First-principles data

Si2N2O [Cmc21, no. 36], F-for-O substitution next to a F-for-O substitution, charge -1, spin 1/2, about Cs symmetry, nucleus: Si with 1 O at 1.64 Å and 3 N at 1.72 to 1.73 Å, 3.03 Å from the atom with the most spin, mean of 2 alike
functional: DD-PBE0 on HSE06 geometries
remark: this charge is never the stable one; the isotropic part lacks core polarization
Fermi-contact hyperfine coupling a for silicon-29: -27.2 MHz
anisotropic ²⁹Si hyperfine constant b (A∥ = a + 2b): -1.64 MHz

amorphous mixed oxide of indium, gallium and zinc in the atomic proportions 1:3:6, Ga atom (bonded to 4 O; 3.32 Å from the defect) at an O vacancy holding one H (charge +1; as H on metal; the missing O was bonded to 4 Zn; nearest metals Zn at 2.0 Å, Zn at 2.0 Å, Zn at 2.9 Å, Zn at 2.9 Å and Zn at 3.3 Å)
functional: r2SCAN
remark: not checked against measurements; a learned potential made the glass; without the cell's charged background, about 0.2 eV higher per unit of positive charge; with the core hole its sign may differ
initial-state Ga 1s binding energy relative to the average for gallium in the defect-free film: 0.30 eV
initial-state Ga 1s core-level shift (CLS) from the same atom's binding energy in the pristine structure: -0.03 eV

Co(CO)3(NO) adsorbate on Si-terminated CoSi2(111) bearing 5.4 N atoms nm⁻², in-plane cell area 1.12 nm²
functional: r2SCAN+rVV10//rev-vdW-DF2
remark: the same calculation in rev-vdW-DF2 missed its lab check on clean surfaces; the surface itself rearranges; the layer rearranges into a higher form than its reference, and a lower one may exist; the layer has a lower arrangement that the search missed; may include a further rebuilding of the surface; the layer is metastable; it binds differently on the clean surface
change in adsorption energy relative to the clean surface (positive = weaker binding): -1.57 eV

adsorbed CH3NH → adsorbed CH3N + adsorbed H on θ-CuAl2(101) with Al/Cu termination
functional: RPBE//rev-vdW-DF2
remark: not checked against measurements
energy change of the surface reaction, each species adsorbed on its own: 0.10 eV

vacant O site near the boundary between SiO2 and GaN(1-100), a-SiO2 side, 2.3 Å from interface 1, site with 2 Si nearest neighbors
functional: r2SCAN
remark: one site in one model; shallow levels aren't counted
charge state with minimum formation energy at the GaN VBM: 2 e
favored charge state under n-type-limit conditions, EF = EC of GaN: 0.00 e

clean α-Al2O3(1-102) surface, N atom (bonded to 2 C, and to Al of the surface) of intact adsorbed pyridine, surface concentration Γ = 0.82 nm⁻²
functional: r2SCAN on r2SCAN+rVV10 geometries
Bader effective charge of nitrogen in the ground state: -1.44 e
q_Bader(N) with the core hole (hole charge included): -1.26 e
core-hole-induced increase in the adsorbate's Bader electron count (overestimates CT): 0.14

ordered Hf0.5Zr0.5O2 [Pc, no. 7], C-for-O substitution next to a Sr-for-Hf substitution, polar orthorhombic phase, Hf and Zr in alternate (001) planes, charge -2, on the O site with 2 Hf at 2.12 to 2.24 Å and 2 Zr at 2.15 to 2.26 Å, atom: C with 1 O at 1.56 Å, 2 Zr at 2.10 to 2.32 Å, 1 Hf at 2.11 Å and 1 Sr at 2.54 Å, part of the defect
functional: r2SCAN
ground-state partial charge on carbon from Bader analysis: -0.95 e

bare monoclinic HfO2(-111), one impact of a neutral 25 eV Ne atom, incident along the normal, on a line that passes 0.80 Å from O 1.2 Å below the top and 1.59 Å from Hf 1.2 Å below the top, slab at 0 K, depths below the host's highest atom, negative above it
functional: r2SCAN molecular dynamics
remark: one trajectory, not a mean
distance between the projectile and the closest atom at time 27.1 fs: 1.71 Å
distance between the projectile and the closest atom at time 35.6 fs: 1.94 Å
distance between the projectile and the closest atom at time 68 fs: 1.75 Å
distance between the projectile and the closest atom at time 100.6 fs: 2.11 Å
distance between the projectile and the closest atom at time 127.2 fs: 2.24 Å
distance between the projectile and the closest atom at time 211.2 fs: 2.19 Å